Computed values

Calculations on the rubidium mercury sulfide Rb6HgS4 (P63mc) with r2SCAN+rVV10 yield a √⟨u²⟩ per Cartesian component for Rb at 298 K of 0.162 Å, a √⟨u²⟩ per Cartesian component for Hg at 298 K of 0.138 Å and a √⟨u²⟩ per Cartesian component for S at 298 K of 0.142 Å. With r2SCAN+rVV10, we obtain for Sr3Si2P4 (C2/c) a √⟨u²⟩ per Cartesian component for Sr at 298 K of 0.099 Å, a √⟨u²⟩ per Cartesian component for Si at 298 K of 0.084 Å and a √⟨u²⟩ per Cartesian component for P at 298 K of 0.090 Å. Calculations on RhSbS (Pca21) with DFT-r2SCAN yield a √⟨u²⟩ per Cartesian component for Rh at 298 K of 0.058 Å, a √⟨u²⟩ per Cartesian component for Sb at 298 K of 0.061 Å and a √⟨u²⟩ per Cartesian component for S at 298 K of 0.066 Å. Calculations on Na3SnSi3O9F (C2/m) with DFT-r2SCAN yield a √⟨u²⟩ per Cartesian component for Na at 298 K of 0.127 Å, a √⟨u²⟩ per Cartesian component for Sn at 298 K of 0.068 Å, a √⟨u²⟩ per Cartesian component for Si at 298 K of 0.076 Å, a √⟨u²⟩ per Cartesian component for O at 298 K of 0.103 Å and a √⟨u²⟩ per Cartesian component for F at 298 K of 0.125 Å. With DFT-r2SCAN, we obtain for SrZnSn intermetallic (P63/mmc) a √⟨u²⟩ per Cartesian component for Sr at 298 K of 0.108 Å, a √⟨u²⟩ per Cartesian component for Zn at 298 K of 0.114 Å and a √⟨u²⟩ per Cartesian component for Sn at 298 K of 0.100 Å. With DFT-r2SCAN, we obtain for the bismuth scandium oxide BiScO4 (P2/c) a √⟨u²⟩ per Cartesian component for Bi at 298 K of 0.059 Å, a √⟨u²⟩ per Cartesian component for Sc at 298 K of 0.068 Å and a √⟨u²⟩ per Cartesian component for O at 298 K of 0.081 Å. With r2SCAN+rVV10, we obtain for the strontium manganese hafnium selenide Sr2MnHfSe5 (Cmc21) a √⟨u²⟩ per Cartesian component for Sr at 298 K of 0.121 Å, a √⟨u²⟩ per Cartesian component for Mn at 298 K of 0.126 Å, a √⟨u²⟩ per Cartesian component for Hf at 298 K of 0.103 Å and a √⟨u²⟩ per Cartesian component for Se at 298 K of 0.105 Å. Calculations on the cobalt manganese aluminum oxide CoMnAlO4 (P4122) with r2SCAN+U yield a √⟨u²⟩ per Cartesian component for Co at 298 K of 0.067 Å, a √⟨u²⟩ per Cartesian component for Mn at 298 K of 0.061 Å, a √⟨u²⟩ per Cartesian component for Al at 298 K of 0.063 Å and a √⟨u²⟩ per Cartesian component for O at 298 K of 0.069 Å.